- near-interface O vacancy with 2 N substituting for 2 adjacent O in model 2 of a-SiO2 on a-InGaZnO4, 1.2 Å from interface 1 on the amorphous InGaZnO4 side: HISS (remark: one site in one model; includes a wider rearrangement of the stack; the same calculation in HSE06 missed its lab check) (+3/+1) charge transition level above the VBM of amorphous InGaZnO4 1.04 eV, (+1/0) charge transition level above the VBM of amorphous InGaZnO4 1.90 eV
- Ga-site Fe with added H close to the a-Al2O3/a-InGaZnO4 interface, 2.3 Å from interface 1 on the amorphous InGaZnO4 side: DFT (r2SCAN) (remark: one site in one model; one charge is only metastable; the same calculation in HSE06 missed its lab check) (+1/0) charge transition level above the VBM of amorphous InGaZnO4 2.87 eV
- defect complex of an oxygen vacancy and an added hydrogen atom near the a-HfO2/a-InGaZnO4 heterointerface, 0.0 Å from interface 1 on the amorphous HfO2 side: hybrid DFT (HSE06) (remark: one site in one model; one charge is only metastable; the glass itself may hold the carrier; the passivant doesn't stay bonded at the defect; includes a wider rearrangement of the stack; its depth differs with its charge; this method missed its lab check) (+3/+1) charge transition level above the VBM of amorphous InGaZnO4 2.85 eV